DFT results

| formula | space group | functional | result |
|---|---|---|---|
| F₂Hg₂O₂Se | P2/c | r²SCAN+rVV10 | formation energy -1.08 eV per atom |
| AlCrIn₂O₆ | R3 | r²SCAN+U | mean Cr spin magnetic moment including the spin polarization it induces 3 μ_B |
| Ag₄AlS₈Y₃ | C2/m | r²SCAN+rVV10 shifted to the HSE06 gap | theoretical absorption edge offset above E_g 0.75 eV; threshold energy for direct absorption of 10 per micrometer 3.15 eV; α_dir(589 nm) 0.50 per μm; ideal PCE at 0.5 μm absorber thickness (direct transitions only) 12.0 % |
| Sb4As3 | R-3m | r²SCAN+rVV10 | real part ε_1 of the complex permittivity for 633 nm light 2.3; Im(ε) at 633 nm 38 |
| Sc₂Si₄Zr₃ | P2₁/c | r2SCAN | imaginary part of the interband dielectric function at 0.5 eV 66; imaginary part of the interband dielectric function at 0.75 eV 42; imaginary part of the interband dielectric function at 1 eV 25; imaginary part of the interband dielectric function at 1.25 eV 16; imaginary part of the interband dielectric function at 1.5 eV 17; imaginary part of the interband dielectric function at 2 eV 16 |
| HfS₄Sn | C2/m | r²SCAN+rVV10 shifted to the HSE06 gap | n(589 nm) at 38° from the a axis 2.69; index of refraction along b at a wavelength of 589 nm 3.29; 589 nm refractive index for polarization 10° off the c-axis 3.56 |
| Cu₄MgSc | F-43m | r2SCAN | mean atoms-in-molecules (AIM) charge on Sc 1.51 e; mean atoms-in-molecules (AIM) charge on Mg 1.54 e; mean atoms-in-molecules (AIM) charge on Cu -0.76 e |
| C9H3Cl2NO2S | C2/c | r²SCAN+rVV10 | nitrogen 2p occupation number per atom 3.3; centroid of the occupied N 2p PDOS (E_VBM = 0) -4.27 eV; sulfur 3p occupation number per atom 3.7; centroid of the occupied S 3p PDOS (E_VBM = 0) -3.74 eV; chlorine 3p occupation number per atom 5.0; centroid of the occupied Cl 3p PDOS (E_VBM = 0) -3.95 eV |